DFT results

According to r2SCAN+rVV10, wurtzite Zn0.67Mg0.33O:In with 4.17% cation-site substitution and 2.08% of cation sites vacant for charge compensation (stress-free, one quasi-random Zn29Mg16In2O48 cell, single domain) has a clamped-ion component C33 of the elastic tensor of 276 GPa.